| Formula | Symmetry | Functional | Result |
|---|---|---|---|
| Ca$_{2}$PI | R$\bar{3}$m | r2SCAN+rVV10 and r2SCAN | Frohlich constant for electrons 1.42; polaronic binding energy of a conduction electron 44 meV; electron effective mass including polaronic renormalisation 0.61 m₀; hole Fröhlich coupling constant 2.26; h⁺ polaron binding energy 71 meV; m* (hole polaron) 2.5 m₀ |
| MgCrO$_{4}$·5H$_{2}$O | P$\bar{1}$ | r2SCAN+rVV10 and r2SCAN | Frohlich constant for electrons 14.3; hole Fröhlich coupling constant 12.2; effective LO phonon energy ħω_LO 68 meV |